r²SCAN run on MgN4WZn2 (No. 121) finished: εs = 11.4
r²SCAN run on HgZnS2 (Pmc21) finished: εs = 13.4
r²SCAN run on NaH2PO4·H2O (No. 33) finished: εs = 5.2
r²SCAN run on As4CdGa4Se (No. 160) finished: εs = 13.4
r²SCAN and r²SCAN+rVV10 run on Ag2Se4W (No. 121) finished: εs = 7.4
r²SCAN+U and HSE06 run on BiCoF6 (P-1) finished: εs = 13.1
r²SCAN run on Al2BiInS6 (No. 15) finished: εs = 16.2
r²SCAN and HSE06 run on As2Cu3O8 (No. 2) finished: εs = 7.4